Calculated properties

clean copper (100) surface, ordered monolayer of the alkyne C14H26 (R-C≡CH → RCC* + ½ H2, R = dodecyl), coverage 4.51 molecules nm⁻², 2 per surface cell by r2SCAN+rVV10 on rev-vdW-DF2 geometries (remark: this kind of calculation missed its lab check; such changes were mostly too negative) -> change in work function after coating (Δφ) -1.79 eV
gaseous Zn(EtCp)2, name: bis(ethylcyclopentadienyl)zinc by ωB97M-V without VV10//ωB97X-D3(BJ) (remark: not checked against measurements) -> static isotropic electronic polarizability α_iso 26.8 Å³
non-crystalline In–Ga–Zn oxide with [In]:[Ga]:[Zn] = 1:3:6, Ga atom (bonded to 4 O; 3.42 Å from the defect) at interstitial H (charge -1; as a hydroxyl; nearest metals Zn at 2.3 Å, Zn at 2.4 Å, Ga at 2.4 Å, Zn at 2.7 Å and Zn at 2.9 Å) by LAK on r2SCAN geometries (remark: such values missed their lab check; a learned potential made the glass; metals trap two of the electrons, and in HSE06 such forms are almost never as stable as charge +1) -> nuclear quadrupole coupling constant C_Q of ⁷¹Ga -18.9 MHz
tetragonal (P42/nmc) ZrO2 with Sc on 9.38% of the cation sites and V on 9.38% of the cation sites, stress-free, one quasi-random Zr26Sc3V3O64 cell by HSE06 (remark: not checked against measurements; the tetragonal cell is distorted, and is tetragonal only on average) -> computed band gap (counting any defect levels) 3.95 eV
layered hexagonal (held flat) AlN with Er on 25% of the cation sites, stress-free, one quasi-random Al36Er12N48 cell by LDA (remark: not checked against measurements) -> total energy relative to the wurtzite structure 182.4 meV per formula unit
bond scission in a free In(OH)₃ molecule to form In(OH)₂ and OH by PBE0-D3(BJ)//ωB97X-D3(BJ) (remark: not checked against measurements) -> bond dissociation energy D_0 3.34 eV
cassiterite (stannic oxide), Bi_Sn, charge -1, atom: Sn with 6 O at 2.01 to 2.09 Å, 3.3 Å from the defect by r2SCAN ΔSCF (remark: such values missed their lab check, which had only other elements) -> Sn 3d core-level shift (CLS) referenced to the ideal bulk crystal -0.57 eV, initial-state component of the tin 3d XPS chemical shift, referenced to the defect-free host -0.54 eV, screening contribution to the Sn 3d binding-energy shift with respect to the pristine crystal -0.03 eV
Cl-terminated Ge(100)-(2×1), one Cl per dimer atom, etch step (*Ge)2GeCl2 + Cl(g) → (*Ge)GeCl3 + *Ge• (Cl• breaking the Ge-Ge back bond; once the site has reacted with 1 Cl2), 1.28 nm² surface cell by r2SCAN+rVV10 (remark: includes the strain of a crowded layer; without the halogen atom's spin-orbit coupling) -> zero-point correction to the apparent activation barrier, measured from the separated reactants 0.01 eV, ΔZPE_ads (before reaction) 0.01 eV
single Sn adatom on suspended graphene containing a divacancy with its 4 edge atoms alternately replaced by N and O, at the saddle point for penetration through the sheet by r2SCAN+rVV10 -> vertical distance from the sheet midplane 0.21 Å, net Bader charge of Sn 1.89 e, Hirshfeld-partitioned spin magnetization on Sn 0.00 Bohr magnetons, total spin moment of the cell 0 Bohr magnetons, shortest Sn-N distance 2.02 Å, shortest Sn-O distance 2.06 Å
Cl adatom on free-standing monolayer 2H-MoS₂ by rev-vdW-DF2 (remark: such values missed their lab check) -> transition level ε(+/0) measured from the VBM 0.20 eV, donor ionization energy (+/0) 1.53 eV, ε(+1/0) − E_vac -5.96 eV, acceptor ionization energy (0/-) 1.04 eV, transition level ε(0/-) measured down from the CBM 0.69 eV, ε(0/-1) − E_vac -5.12 eV
gas-phase reaction Ru(nacnac)2 → Ru(nacnac) + nacnac, nacnac: N,N'-dimethyl-2,4-pentanediiminato by r2SCAN-D4//PBE0-D3(BJ) (remark: not checked against measurements; a ground state's spin is unsure) -> bond dissociation enthalpy (BDE) at 298 K 421.9 kJ mol⁻¹
electron-impact dissociative attachment of CrF₄ gas forming CrF₃ and F⁻ by r2SCAN-D4//ωB97X-D3(BJ) (remark: not checked against measurements) -> thermochemical threshold at 0 K 1.07 eV
CuAl₂-type Zr₂Si(110), Zr termination, smooth bare surface, as-cut spacing of 0.87 Å from the top layer to the (Si) layer below, primitive surface cell by PBEsol + Boltzmann transport (remark: the same calculation in r2SCAN missed its lab check on pure metals) -> surface diffuseness 1 − p (0 = fully specular) 0.264, ⟨Δρ·d⟩ per surface, average over current directions, thick film 8.02 μΩ cm nm, one surface's contribution to (ρ − ρ0)d in a thick film with current along [001] 3.47 μΩ cm nm, one surface's contribution to (ρ − ρ0)d in a thick film with current along [11̄0] 12.55 μΩ cm nm, fraction of drift momentum lost in electron scattering, 1 - p, before relaxation (0 if specular) 0.216, (ρ − ρ_bulk)·d per surface of a thick film in the fully diffuse limit 30.36 μΩ cm nm
electron-impact dissociative attachment of SnFI₂ gas forming SnI₂ and F⁻ by CCSD(T)//ωB97X-D3(BJ) (remark: not checked against measurements) -> thermochemical threshold at 0 K -0.18 eV
gaseous BH2N(C(CH3)(NCH3))(CH3) by PBE0-D3(BJ) -> B-H bond length 1.21 Å, B-N bond length 1.58 Å, shortest C-N distance 1.320 Å, r_max(C–N) 1.43 Å, shortest C-H distance 1.090 Å, r_max(C–H) 1.10 Å
Al₂O₃ on InGaZnO₄ (both amorphous), Ga atom (bonded to 4 O at 1.77 to 1.93 Å; 5.9 Å from the defect's centre; 2.2 Å into the amorphous InGaZnO4 from the interface) at C on O's site with added H (charge +3; 0.3 Å into the amorphous InGaZnO4 from the interface) in a stack by HSE06 ΔSCF (remark: atoms' shifts narrowly missed their lab check; one small model of the interface; includes a wider rearrangement of the stack; atoms move off their sites; a lower structure may be missing) -> Ga 2p core-level shift relative to the same atom in the defect-free structure 0.36 eV
gas-phase reaction Al(SiMe3)Cl2 → AlCl2 + SiMe3 by r2SCAN-D4//PBE0-D3(BJ) (remark: not checked against measurements) -> bond dissociation enthalpy (BDE) at 298 K 274.9 kJ mol⁻¹
Ta (Im-3m), in tension along [111], other stresses relaxed by r2SCAN (remark: this method missed its lab check; the structure may change to another form before the highest stress; in r2SCAN an instability sets in before the peak) -> ideal tensile strength (first maximum of the true stress) 30.3 GPa, ideal strength normalized by Young's modulus 0.155
gallium(III) arsenide (GaAs), Wᵢ by G0W0@r2SCAN + r2SCAN relaxation energies (remark: a lower state may be missing; spin-orbit coupling matters here, and is left out; less sure for a partly filled d or f shell; not converged with the cell's size; not checked against measurements) -> transition level ε(+/0) measured from the VBM 0.91 eV
a-InGaZnO₄ obtained at a quenching rate of 270 K ps⁻¹, O atom (bonded to 3 In and 1 Ga; 2.60 Å from the defect) at interstitial H (charge -1; as H on metal; nearest metals Ga at 1.7 Å, Ga at 1.8 Å, Ga at 2.5 Å, In at 2.8 Å and Ga at 3.2 Å) by LAK on r2SCAN geometries (remark: such values missed their lab check; a learned potential made the glass; usually not the lowest form at this charge; includes a lasting rearrangement of the glass) -> ¹⁷O quadrupolar coupling constant C_Q -2.44 MHz
gaseous PF2⁻, anion of: phosphorus difluoride by ωB97M-V//ωB97X-D3(BJ) -> spin multiplicity of the ground state 1
C₂H₆O₇P₂²⁻ binding to [Fe(H₂O)₆]³⁺ in water to give [Fe(C₂H₇O₇P₂)(OH)(H₂O)₄]⁺ with release of H₂O, ligand, in any protonation state: 1-hydroxyethane-1,1-diphosphonate by ωB97M-V/SMD//B3LYP-D4 with no outer waters (remark: this method missed its lab check; the method's mean absolute error on like measurements is 8.1 log units) -> log10 of the association constant at 25 °C 23.1, standard Gibbs free energy change for the reaction at 25 °C -132.1 kJ mol⁻¹
w-AlN:Nd with Nd at 33.3% of cation sites, cell and ions relaxed to zero stress, one Al₃₂Nd₁₆N₄₈ SQS cell, single ferroelectric domain by r2SCAN (remark: the same calculation in r2SCAN+rVV10 missed its lab check) -> piezoelectric strain coefficient d33 11.1 pm/V, piezoelectric strain coefficient d31 -5.8 pm/V, piezoelectric strain coefficient d15 -10.8 pm/V, d33,f with in-plane substrate clamping, along c 5.91 pm/V
initially bare TiN(100), after adsorbing 11.2 H per nm², removal of one surface atom as TiH(g), 0.71 nm² cell by rev-vdW-DF2//r2SCAN+rVV10 (remark: not checked against measurements; a rebuilt layer, which a real surface needn't reach; an upper bound) -> E_removal (easiest site found, any ligands from the surface) 7.85 eV
bare RuAl(110), C atom (in CO; bonded to O, and to 2 Ru of the surface) of reacted tricarbonyl(2,3-dimethylbutadiene)ruthenium (split into C8H10O2Ru (on Al and Ru) and CO (on Ru)), coverage 1.00 per nm² by r2SCAN ΔSCF on r2SCAN+rVV10 geometries (remark: its lab check passed, but had no case like this; other products may be lower) -> EB(C 1s) (EF = 0, calibrated to one experimental line) 285.43 eV
oxygen vacancy (V_O) in amorphous indium zinc oxide with In:Zn = 5:1, structure 5, 174 atoms per cell by HSE06 + transition-state theory with r2SCAN prefactors (remark: a learned potential made the glass; not checked against measurements; corrected for the glass's own relaxation) -> activation energy of the defect diffusion coefficient, charge +2, 100–400 °C 0.91 eV, Arrhenius pre-exponential of the diffusivity as log10(D0 in cm²/s), q = +2, T = 100–400 °C -2.6
outward diffusion of C at the Rh(100) surface, 1.7 C atoms/nm², from its most stable site up to 2.15 Å deep to that on the surface by rev-vdW-DF2 + harmonic transition-state theory -> log₁₀ rate constant (s⁻¹) at 200 °C 7.5, log₁₀ rate constant (s⁻¹) at 300 °C 8.5, log₁₀ rate constant (s⁻¹) at 400 °C 9.2
non-crystalline In–Ga–Zn oxide with [In]:[Ga]:[Zn] = 2:1:1, In atom (bonded to 5 O; 3.20 Å from the defect) at interstitial H (charge -1; as H on metal; nearest metals Zn at 1.6 Å, Ga at 1.8 Å, In at 3.0 Å, In at 3.2 Å and Zn at 3.3 Å) by r2SCAN (remark: not checked against measurements; a learned potential made the glass; usually not the lowest form at this charge; without the cell's charged background, about 0.2 eV higher per unit of positive charge; with the core hole its sign may differ) -> In 1s binding energy shift in the initial-state approximation, relative to the In mean in the pristine film 0.64 eV, initial-state In 1s core-level binding energy shift relative to the same atom in the defect-free structure -0.04 eV
HfO2/SiO2 on Si(110), O atom (bonded to 2 Si at 1.61 to 1.63 Å with an angle of 134°; 0.4 Å into the amorphous HfO2 from the SiO2/HfO2 interface nearest the channel's upper face) in a stack by r2SCAN ΔSCF on HSE06 geometries (remark: atoms' shifts narrowly missed their lab check; one small model of the interface; includes this model's interface dipole) -> O 1s core-level shift (CLS) from the average BE inside the amorphous SiO₂ covering the channel's upper face 0.47 eV
Ir(211) with adsorbed NCCN by RPBE//rev-vdW-DF2 (remark: the same calculation in rev-vdW-DF2 missed its lab check) -> reaction energy to form it from the gases NH₃, CH₄ and H₂ 5.64 eV
gaseous MoCp(CO), name: carbonyl(cyclopentadienyl)molybdenum by B2GP-PLYP-D3(BJ)//ωB97X-D3(BJ) (remark: not checked against measurements; a ground state's spin is unsure; spin-contaminated) -> electron affinity (vertical) 0.69 eV, EA_adiab 0.64 eV
aqueous species Te(HPO₄)(OH)₅⁻, octahedral, singlet, ligand bound by 1 phosphoryl O, protonated at phosphoryl O; ligand, in any protonation state: phosphate by B3LYP-D4/C-PCM with no outer waters -> bond length from Te to the ligand's phosphoryl O 1.997 Å, shortest Te–O(hydroxo) bond distance 1.942 Å, longest Te–OH bond length 1.989 Å